harmonic transition-state theory on RPBE//rev-vdW-DF2 gives the reaction Mo(C6H6)2* + O* → Mo(cyclo[CCHCHCHCHCH])(C6H6)* + OH* on Mo(110) precovered with 9.1 O per nm² (1.75 nm² cell) (remark: the barrier may be far too high, as the path may not begin at the reactant's lowest pose; may be too fast, as any rise to the separated fragments isn't counted) a log10 of the forward rate constant in s⁻¹ (200 °C, per site at unit coverages) of -2.4, a log10 of the forward rate constant in s⁻¹ (300 °C, per site at unit coverages) of 0.2 and a log10 of the forward rate constant in s⁻¹ (400 °C, per site at unit coverages) of 2.1. harmonic transition-state theory on rev-vdW-DF2 gives C–H bond cleavage in EtCpH* to give (EtCp)* and H* over Rh(100) (EtCpH: 1-ethylcyclopentadiene) (remark: this method missed its lab check on barriers) a log10 of the forward rate constant in s⁻¹ (200 °C) of 12.8, a log10 of the forward rate constant in s⁻¹ (300 °C) of 12.9, a log10 of the forward rate constant in s⁻¹ (400 °C) of 12.9, a log10 of the backward rate constant in s⁻¹ (300 °C, per site at unit coverages) of 4.4 and a log10 of the reaction probability per collision from the gas (300 °C) of 0.0. harmonic transition-state theory on optB88-vdW//rev-vdW-DF2 predicts that the reaction Ir(hfac)(CO)2* → Ir(CF3C(O)CC(CF3)O)(CO)2* + H* on Ir(211) precovered with 1.1 hfac per nm² (1.82 nm² cell, hfac: hexafluoroacetylacetonate) (remark: the same calculation in rev-vdW-DF2 missed its lab check on clean surfaces' barriers; may be too fast, as any rise to the separated fragments isn't counted) has a log10 of the forward rate constant in s⁻¹ (200 °C) of -2.6, a log10 of the forward rate constant in s⁻¹ (300 °C) of 0.1, a log10 of the forward rate constant in s⁻¹ (400 °C) of 2.0 and a log10 of the reaction probability per collision from the gas (300 °C, if the layer doesn't block it) of 0.0. harmonic transition-state theory on optB88-vdW//rev-vdW-DF2 gives the reaction Ru(C2H5)Cp(CO)2* + O* → Ru(C2H4)Cp(CO)2* + OH* on Ru(0001) precovered with 7.5 O per nm² (1.59 nm² cell) (remark: the same calculation in rev-vdW-DF2 missed its lab check on clean surfaces' barriers; an adsorbed state may be short-lived; may be too fast, as any rise to the separated fragments isn't counted) a log10 of the forward rate constant in s⁻¹ (200 °C, per site at unit coverages) of -4.9, a log10 of the forward rate constant in s⁻¹ (300 °C, per site at unit coverages) of -1.7 and a log10 of the forward rate constant in s⁻¹ (400 °C, per site at unit coverages) of 0.6. harmonic transition-state theory on optB88-vdW//rev-vdW-DF2 predicts that the elementary step Al(N(CH3)2)Cl* → N(CH3)2* + AlCl* on NiAl(100) (Al termination) (remark: the same calculation in rev-vdW-DF2 missed its lab check on barriers) has a log10 of the forward rate constant in s⁻¹ (200 °C) of 5.3, a log10 of the forward rate constant in s⁻¹ (300 °C) of 6.7, a log10 of the forward rate constant in s⁻¹ (400 °C) of 7.8 and a log10 of the backward rate constant in s⁻¹ (300 °C, per site at unit coverages) of 5.0.